Computed values

- Pb$_2$HfSnO$_6$ (R3, rhombohedral), Al$_\text{Pb}$ center (site 1 of 2), sublattice concentration 1/6: DFT (r2SCAN) ΔE$_{sub}$ -1.23 eV
- WIr$_3$(111) surface (Pm$\bar{3}$m, cubic), 8.9 Å thick film: WC work function φ 5.44 eV
- ScRhAu$_2$ (P4/mmm, tetragonal), Nb$_\text{Sc}$ center, sublattice concentration 1/8: DFT (PBEsol) ΔE$_{sub}$ 2.75 eV
- USb (Fm$\bar{3}$m, cubic): DFT (PBEsol) total magnetic moment per atom 1.31 μ_B/atom